r2SCAN gives BiScY₃Te₃ (Amm2) a formation energy of -1.38 eV per atom.
r2SCAN gives VAg₂BaSeS₃ (P1) (remark: doubtful: it includes the strain energy of another functional's geometry) a formation energy of -1.03 eV per atom.
vdW-DF-C09 gives ordered Hg₀.₅Zn₀.₅S₀.₅Te₀.₅ (Cm) a formation energy of -0.30 eV per atom.
PET-MAD-S 1.6 (machine-learned potential) gives Ir₂HfMg (P4/mmm) a formation energy of -0.86 eV per atom.
PBEsol gives TlNa₂PO₄ (I4̄2m) a formation energy of -1.97 eV per atom.
r2SCAN gives AlNiGd (P6̄2m) a formation energy of -0.55 eV per atom.
r²SCAN+rVV10 gives HfNAt (Pmmn) (remark: doubtful: it includes the strain energy of another functional's geometry) a formation energy of -1.73 eV per atom.
HSE06 gives ordered Mg₀.₂₅Zn₀.₇₅Se₀.₅Te₀.₅ (Cm) (remark: doubtful: it includes the strain energy of another functional's geometry) a formation energy of -0.80 eV per atom.
HSE06 gives Al₂GaLa₂Ge (P6̄m2) (remark: doubtful: it includes the strain energy of another functional's geometry) a formation energy of -0.78 eV per atom.
PBEsol predicts that Mn₂HoSi₂ (I4/mmm) has a formation energy of -0.64 eV per atom.
HSE06 predicts that TaAu2Cu (P4mm) (remark: doubtful: it includes the strain energy of another functional's geometry) has a formation energy of 0.02 eV per atom.
r2SCAN gives In3GaTe3Se (Cm) a formation energy of -0.42 eV per atom.
r²SCAN+SOC predicts that AlRu₃Sc₂ (Cmmm) has a formation energy of -0.61 eV per atom.
PBEsol predicts that CdZn2SSe2 (I-4m2) has a formation energy of -0.66 eV per atom.
LDA predicts that ordered Al₀.₇₅Ga₀.₂₅P₀.₂₅Sb₀.₇₅ (Pm) (remark: doubtful: it includes the strain energy of another functional's geometry) has a formation energy of -0.18 eV per atom.
PBEsol gives ordered Hf₀.₇Zr₀.₃ (Immm) a formation energy of 0.04 eV per atom.
HSE06 predicts that U₂Ce₂B₃C₅ (Pmm2) (remark: doubtful: it includes the strain energy of another functional's geometry) has a formation energy of -0.47 eV per atom.
PBEsol gives MoAsP (P1) a formation energy of -0.43 eV per atom.
vdW-DF2 predicts that ordered InSe₀.₇₅S₀.₂₅ (P2/m) (remark: doubtful: it includes the strain energy of another functional's geometry) has a formation energy of -0.47 eV per atom.
MS-PBEl predicts that Ti₅C₄O (Immm) (remark: doubtful: it includes the strain energy of another functional's geometry) has a formation energy of -1.28 eV per atom.
rev-vdW-DF2 gives ordered Al₁.₅Ga₀.₅Te₅ (Cm) a formation energy of -0.29 eV per atom.
MACE-MPA-0 (machine-learned potential) gives NaAg3ZrSe4 (P-43m) a formation energy of -0.70 eV per atom.
r²SCAN+rVV10 gives Ni₄PtFe₃ (Cmmm) a formation energy of -0.16 eV per atom.
rVV10 gives a sheet of Bi₂ScSbSe₆ (Cm) (1 monolayer) a formation energy of -0.59 eV per atom.